{"compound": "4H-carborundum", "system": "Se substituting for C, 4H polytype, hexagonal (h) C site, charge +2", "method": "PBEsol (partly with r2SCAN force constants) + T-matrix", "remark": "not checked against measurements; the defect's scattering is probably a little low; a charged defect's resonance can depend on the cell's size", "lowest resonant phonon-scattering frequency, sharp or broad, from the scattering phase shifts [THz]": 5.0}
{"compound": "diamond cubic elemental silicon", "space_group": "Fd-3m, no. 227", "system": "B substitutional, charge -1", "method": "r2SCAN + T-matrix", "remark": "not checked against measurements", "lowest resonant phonon-scattering frequency, sharp or broad, from the scattering phase shifts [THz]": 7.0}
{"compound": "carbon (C)", "space_group": "Fd-3m, no. 227", "system": "Gd substitutional, charge -1", "method": "PBEsol (partly with r2SCAN force constants) + T-matrix", "remark": "not checked against measurements; from a small supercell, whose images affect the defect strongly", "lowest resonant phonon-scattering frequency, sharp or broad, from the scattering phase shifts [THz]": 3.1}
{"compound": "wurtzite ZnO", "space_group": "P63mc", "system": "In on Zn's site, charge +1", "method": "PBEsol (partly with r2SCAN force constants) + T-matrix", "remark": "not checked against measurements; the defect's scattering is probably a little low; a charged defect's resonance can depend on the cell's size", "lowest resonant phonon-scattering frequency, sharp or broad, from the scattering phase shifts [THz]": 2.3}
{"compound": "wurtzite AlN", "space_group": "P63mc", "system": "Cl on N's site, neutral, Cl relaxed off the site", "method": "PBEsol (partly with r2SCAN force constants) + T-matrix", "remark": "not checked against measurements; the change in the bonds probably reaches beyond the atoms calculated", "lowest resonant phonon-scattering frequency, sharp or broad, from the scattering phase shifts [THz]": 3.1}
{"compound": "zinc-blende gallium(III) antimonide", "system": "O substituting for Sb, charge -1, O relaxed off the site", "method": "r2SCAN + T-matrix", "remark": "not checked against measurements; the defect's scattering is probably a little low; a charged defect's resonance can depend on the cell's size", "lowest resonant phonon-scattering frequency, sharp or broad, from the scattering phase shifts [THz]": 1.5}
{"compound": "ZB gallium monoarsenide", "system": "Cl substituting for As, neutral, Cl relaxed off the site", "method": "r2SCAN + T-matrix", "remark": "not checked against measurements; rough, as an atom is too loosely held to be harmonic", "lowest resonant phonon-scattering frequency, sharp or broad, from the scattering phase shifts [THz]": 1.1}
{"compound": "tetragonal rutile tin(IV) oxide", "system": "Sc substituting for Sn, charge -1", "method": "HSE06 (partly with r2SCAN force constants) + T-matrix", "remark": "not checked against measurements; the defect's scattering is probably a little low; a charged defect's resonance can depend on the cell's size", "lowest resonant phonon-scattering frequency, sharp or broad, from the scattering phase shifts [THz]": 4.3}